Calculated properties

Nb$_{2}$N$_{3}$ (001) [P$\bar{4}$m2, No. 115] by DFT-PBEsol => surface energy γ 1.50 J/m^2
CrTeO6 [P21], (001) surface by HSE06, as a correction to r2SCAN+rVV10 => HSE06 ionization potential 9.91 eV, E$_{vac}$ − E$_{CBM}$ (HSE06, most stable face) 6.96 eV
LaRuOsSi$_{2}$ [I$\bar{4}$m2, No. 119] by r2SCAN, quasi-harmonic to first order => α$_{c}$ (300 K, r²SCAN) 12.0 10⁻⁶/K
LaHf$_{2}$Ir$_{2}$ (103) [I4/mmm, No. 139] by DFT (r2SCAN) => surface energy γ 1.63 J/m^2
Ir$_{6}$ZnAl$_{5}$ [P$\bar{3}$m1, No. 164] by DFT (r2SCAN) => calculated energy band gap 0.00 eV
Pt$_{4}$Ge$_{8}$P [P4mm, No. 99] by DFT (r2SCAN) => total magnetic moment per atom 0.00 μB/atom
Li$_{12}$Mg$_{5}$Zn$_{4}$S$_{15}$ [Imm2, No. 44] by DFT (r2SCAN) => total magnetic moment per atom 0.00 μB/atom
AgNbO$_{3}$ [R$\bar{3}$, No. 148] by DFT (r2SCAN) => formation energy from the elements -2.08 eV/atom